{"compound": "CdInS₂Br", "space_group": "C2/m, No. 12", "method": "HSE06@PBE", "calculated energy gap [eV]": 2.2}
{"compound": "HfZrGe2O8", "space_group": "I-4m2", "method": "PBEsol", "cell volume per atom [Å3/atom]": 12}
{"compound": "Al₂AsSb", "space_group": "P3m1, No. 156", "system": "-3% biaxial strain in the (0001) plane", "method": "PBEsol", "cell volume per atom [Å3/atom]": 25}
{"compound": "HfZrP₂I₂", "system": "isolated sheet", "method": "r2SCAN", "remark": "doubtful", "valence band maximum below the vacuum level [eV]": 4.7}
{"compound": "Rb₃Na₂Br₅", "space_group": "I4/mmm, No. 139", "method": "r2SCAN+D3(BJ)", "reciprocal of the direction-averaged inverse hole effective mass [m_e]": 1.648}
{"compound": "Sc₃AlN₄", "space_group": "P-43m, No. 215", "system": "-0.75% uniaxial strain along [110]", "method": "r2SCAN", "remark": "without LO-TO splitting", "highest optical phonon frequency at Γ [cm-1]": 643}
{"compound": "Ni", "space_group": "Fm-3m", "system": "+2.4% biaxial strain in the (111) plane", "method": "AM05", "magnetization M [μB/atom]": 0.6, "experimental value": "unstrained Ni (Fm-3m): saturation moment per atom 0.6 μB (bulk value)"}
{"compound": "2H-WSe2", "space_group": "P63/mmc", "method": "LDA", "calculated lowest direct bandgap [eV]": 1.615, "experimental value": "smallest direct gap 1.73 eV (2H)"}
{"compound": "BaAl₂ZrO₆", "space_group": "P2₁/m, No. 11", "system": "on the lattice of BaAl2TiO6", "method": "PBE", "electron band mass [m_e]": 0.63}
{"compound": "spinel CdGa₂O₄", "system": "-0.5% biaxial strain in the (001) plane", "method": "MACE-MPA-0 (machine-learned potential)", "total energy per atom referenced to zero strain [meV atom⁻¹]": 0.231, "average in-plane stress (tensile positive) [GPa]": -0.622}
{"compound": "ZrNb₂V₃N₆", "space_group": "P3m1, No. 156", "system": "+2% uniaxial strain along [0001]", "method": "PET-OMAD-S (machine-learned potential)", "cell volume per atom [Å3/atom]": 10}
{"compound": "Ta₂NbWC₃", "space_group": "R3m, No. 160", "system": "at 10 GPa", "method": "MACE-MPA-0 (machine-learned potential)", "cell volume per atom [Å3/atom]": 12}
{"compound": "MgZnO₂", "space_group": "P4mm, No. 99", "system": "+1.5% uniaxial strain along [001]", "method": "rigid-ion Morse (force field)", "cell volume per atom [Å3/atom]": 9}
{"compound": "InB₇N₈", "space_group": "Amm2, No. 38", "method": "rev-vdW-DF2", "a [Å]": 2.595, "lattice parameter b [Å]": 13.18, "unit-cell edge length c [Å]": 9.367, "volumetric mass density [g/cm³]": 3.135, "mean nearest-neighbour (NN) spacing [Å]": 1.482}
{"compound": "Mo4S2SeTe5", "space_group": "P3m1", "system": "+2% uniaxial strain along [11-20], other dimensions held", "method": "rev-vdW-DF2", "mean nearest-neighbour (NN) spacing [Å]": 2.600, "minimum first-shell distance around Se [Å]": 2.551, "longest Se–X distance (X = first-shell neighbor) [Å]": 2.564}
{"compound": "Sn₂GeSi₃N₈", "space_group": "Pm, No. 6", "method": "LDA", "calculated lowest direct bandgap [eV]": 1.891}